{"formula": "Cl-adsorbed Si(111) (θ = 7.8 Cl/nm², clean starting surface: 2×2 with adatoms and rest atoms)", "case": "removal of one surface atom as SiCl(g), 1.53 nm² cell", "xc": "r²SCAN+rVV10", "remark": "not checked against measurements; a rebuilt layer, which a real surface needn't reach; an upper bound", "removal energy (at the easiest site found, with any ligands taken from the surface) [eV]": 4.41}
{"formula": "Br-covered Rh(100) at a coverage of 13.9 Br atoms/nm², starting from the clean surface", "case": "removal of one surface atom as RhBr3(g), 1.15 nm² cell", "xc": "RPBE//r²SCAN+rVV10", "remark": "not checked against measurements; a rebuilt layer, which a real surface needn't reach; an upper bound; its electronic state is in doubt; r2SCAN+rVV10's magnetism here may be an artefact", "removal energy (at the easiest site found, with any ligands taken from the surface) [eV]": 2.78}
{"formula": "GaAs(110) slab, initially bare, with O surface coverage of 0.7 atoms per square nanometre", "case": "removal of one surface atom as GaO(g), 1.35 nm² cell", "xc": "RPBE//r²SCAN+rVV10", "remark": "not checked against measurements; a rebuilt layer, which a real surface needn't reach; an upper bound", "removal energy (at the easiest site found, with any ligands taken from the surface) [eV]": 5.26}
{"formula": "monolayer H-terminated Ge(111) (one H per top Ge atom) after adsorbing 1.6 HF molecules per nm²", "case": "removal of one surface atom as GeF2(g), 1.25 nm² cell", "xc": "rev-vdW-DF2//r²SCAN+rVV10", "remark": "not checked against measurements; a rebuilt layer, which a real surface needn't reach; an upper bound", "removal energy (at the easiest site found, with any ligands taken from the surface) [eV]": 2.08}
{"formula": "ZrN(100) slab, initially bare, with I surface coverage of 4.8 atoms per square nanometre", "case": "removal of one surface atom as ZrI4(g), 0.84 nm² cell", "xc": "RPBE//r²SCAN+rVV10", "remark": "not checked against measurements; an upper bound", "removal energy (at the easiest site found, with any ligands taken from the surface) [eV]": 4.39}
{"formula": "InP(110) slab, initially bare, with I surface coverage of 10.9 atoms per square nanometre", "case": "removal of one surface atom as InI3(g), 1.47 nm² cell", "xc": "r²SCAN+rVV10", "remark": "not checked against measurements; a rebuilt layer, which a real surface needn't reach; an upper bound", "removal energy (at the easiest site found, with any ligands taken from the surface) [eV]": 1.44}
{"formula": "H-covered Ru(10-10) at a coverage of 6.5 H atoms/nm², starting from the clean surface", "case": "removal of one surface atom as Ru(g), 0.92 nm² cell", "xc": "rev-vdW-DF2//r²SCAN+rVV10", "remark": "not checked against measurements; an upper bound; its electronic state is in doubt; r2SCAN+rVV10's magnetism here may be an artefact", "removal energy (at the easiest site found, with any ligands taken from the surface) [eV]": 8.25}
{"formula": "initially bare NbN(100), after adsorbing 1.3 H per nm²", "case": "removal of one surface atom as NbH(g), 0.78 nm² cell", "xc": "r²SCAN+rVV10", "remark": "not checked against measurements; an upper bound", "removal energy (at the easiest site found, with any ligands taken from the surface) [eV]": 8.32}
{"formula": "initially clean (111) surface of Cu2O after 4.8 O per nm² have each been replaced by 2 Cl", "case": "removal of one surface atom as CuCl(g), 1.24 nm² cell", "xc": "r²SCAN+rVV10", "remark": "not checked against measurements; a rebuilt layer, which a real surface needn't reach; an upper bound", "removal energy (at the easiest site found, with any ligands taken from the surface) [eV]": 3.16}
{"formula": "Cl-covered Pd(111) at a coverage of 7.6 Cl atoms/nm², starting from the clean surface", "case": "removal of one surface atom as PdCl2(g), 0.79 nm² cell", "xc": "r²SCAN+rVV10", "remark": "not checked against measurements; an upper bound; its electronic state is in doubt; r2SCAN+rVV10's magnetism here may be an artefact", "removal energy (at the easiest site found, with any ligands taken from the surface) [eV]": 3.76}
{"formula": "H-covered Au(100) at a coverage of 17.8 H atoms/nm², starting from the clean surface", "case": "removal of one surface atom as AuH(g), 1.34 nm² cell", "xc": "r²SCAN+rVV10", "remark": "not checked against measurements; a rebuilt layer, which a real surface needn't reach; an upper bound", "removal energy (at the easiest site found, with any ligands taken from the surface) [eV]": 2.85}
{"formula": "H-terminated 4H-SiC(000-1) (one H per top C) with 12.2 H per nm² replaced by Br", "case": "removal of one surface atom as SiBr4(g), 0.98 nm² cell", "xc": "HSE06//r²SCAN+rVV10", "remark": "not checked against measurements; a rebuilt layer, which a real surface needn't reach; an upper bound; on the hexagonally stacked one of this polytype's two terraces", "removal energy (at the easiest site found, with any ligands taken from the surface) [eV]": -1.04}
{"formula": "diamond(100)-(2×1), with one H on each dimer atom, after adsorbing 3.0 HCl per nm²", "case": "removal of one surface atom as CH2(g), 1.01 nm² cell", "xc": "r²SCAN+rVV10", "remark": "not checked against measurements; a rebuilt layer, which a real surface needn't reach; an upper bound", "removal energy (at the easiest site found, with any ligands taken from the surface) [eV]": 5.94}
{"formula": "reconstructed fluorinated β-Ga2O3(010) with terminal and bridging F, after replacing 2.2 O per nm² by 2 F each", "case": "removal of one surface atom as GaF3(g), 1.37 nm² cell", "xc": "RPBE//r²SCAN+rVV10", "remark": "not checked against measurements; a rebuilt layer, which a real surface needn't reach; an upper bound", "removal energy (at the easiest site found, with any ligands taken from the surface) [eV]": 2.16}
{"formula": "initially bare monoclinic WO3(001), after adsorbing 3.7 HF per nm²", "case": "removal of one surface atom as H2O(g), 1.08 nm² cell", "xc": "rev-vdW-DF2//r²SCAN+rVV10", "remark": "not checked against measurements; an upper bound", "removal energy (at the easiest site found, with any ligands taken from the surface) [eV]": 1.20}
{"formula": "Si0.5Ge0.5(100)-(2×1):H surface (one H on each dimer atom) with 13.1 O per nm² then adsorbed", "case": "removal of one surface atom as GeO(g), 1.23 nm² cell", "xc": "RPBE//r²SCAN+rVV10", "remark": "not checked against measurements; a rebuilt layer, which a real surface needn't reach; an upper bound; one random arrangement of the alloy", "removal energy (at the easiest site found, with any ligands taken from the surface) [eV]": 2.43}